Calculated properties

formula  system  functional  result
the gas-phase protolysis Pt(CH3)3Cp + CH3OH → Pt(CH3O)(CH3)3 + CpH  -  ωB97X-D3(BJ)  R_Pt–C (reacting bond in reactant 1) 2.32 Å; Mayer bond order in reactant 1 of the Pt–C bond involved in the reaction 1.37; Hirshfeld charge of Pt in the first reactant 0.49 e; d(H–O) of the reacting bond in the second reactant 0.96 Å; second-reactant Mayer bond order for the H–O bond that undergoes reaction 0.98
gas-phase ligand exchange Pt(CH3)2(1,5-cyclooctadiene) + SiH(CH3)3 → PtH(CH3)(1,5-cyclooctadiene) + Si(CH3)4  cod: 1,5-cyclooctadiene  ωB97X-D3(BJ)  R_Pt–C (reacting bond in reactant 1) 2.06 Å; Mayer bond order in reactant 1 of the Pt–C bond involved in the reaction 0.93; Hirshfeld charge of Pt in the first reactant 0.36 e; d(Si–H) of the reacting bond in the second reactant 1.49 Å; second-reactant Mayer bond order for the Si–H bond that undergoes reaction 0.94; silicon partial charge in reactant 2 (Hirshfeld scheme) 0.36 e